Computed values

C18H15ClN2O2 (P-1)
functional: r2SCAN with spin–orbit coupling
VB spin splitting: 0.00 meV
VB spin-splitting coefficient α: 0.00 eV Å
spin-splitting energy ΔE (CB): 0.00 meV
spin-splitting coefficient αCB: 0.00 eV Å